Simulation summary

[r2SCAN meta-GGA] H diffusion along the coincidence interface of Rh(111) with β-Si3N4(0001), surface cell ratio 25:3, misorientation 30°, ε1 = 2% and ε2 = 2% in Si3N4 (remark: this method missed its lab check; an idealized interface): substitutional H energy relative to the most stable H site there = 0.91 eV, energy of interstitial H above the most favourable H configuration there = 0.00 eV